{"formula": "In5N2PAs2", "sg": "Cm, No. 8", "case": "Sn(As) center, 1-in-6 replacement", "xc": "AM05", "remark": "doubtful: it includes the strain energy of another functional's geometry", "substitution energy E_sub [eV]": 1.41}
{"formula": "Au4CuGa", "sg": "Cmmm", "case": "(010) surface, 21.7 Å film", "xc": "r²SCAN", "specific surface energy [J m-2]": 0.81}
{"formula": "Co4Pd (11-20)", "sg": "R-3m, No. 166", "case": "8.9-Å-thick slab", "xc": "GGA-PBEsol", "work function [eV]": 4.57}
{"formula": "TiVFeCo", "sg": "F-43m, No. 216", "case": "neutral Co(V) center, relative to the pure elements, supercell of 32 atoms", "xc": "PET-OMat-S (machine-learned potential)", "formation enthalpy [eV]": 0.31}
{"formula": "ZrV2B2 (100)", "sg": "I4/mmm, No. 139", "case": "6.8-Å-thick slab", "xc": "r²SCAN", "density of states within about 0.2 eV of the Fermi energy [states/eV per atom]": 0.791}
{"formula": "alpha-BaCu2Se2 (001)", "case": "16.0-Å-thick slab", "xc": "HSE", "remark": "doubtful: it includes the strain energy of another functional's geometry", "specific surface energy [J m-2]": 0.66}
{"formula": "RbCl2F", "sg": "P4/mmm, No. 123", "xc": "GGA-PBEsol", "remark": "doubtful", "orientationally averaged effective hole mass (harmonic average) [m0]": 2.267}
{"formula": "AlB2-type scandium diboride", "case": "Cl(B) center, 1-in-16 replacement", "xc": "GGA-PBEsol", "density of states within about 0.4 eV of the Fermi energy [states/eV per atom]": 0.240}